DFT results

[a constant relaxation time in r2SCAN with spin-orbit coupling] FeSi-type RuSi (P213), temperature: 600, doping: 21: n-type Seebeck coefficient S (CRTA, n = 10²¹ cm⁻³, T = 600 K) = -227 uV/K, CRTA Seebeck coefficient α at a p-type doping level of 10²¹ cm⁻³ and 600 K = 183.6 uV/K